zinc hexafluorotitanate [#225] (+3% isotropic strain within the (001) plane) was studied in MS-PBEl, where its E_strain equals 12.72 meV/atom and its mean in-plane stress (negative in compression) equals 4.408 GPa. Pd5Ru [#189] was studied in DFT-LDA, where its near-Fermi-level density of states (DOS, window half-width ≈ 0.2 eV) equals 1.901 states/eV per atom.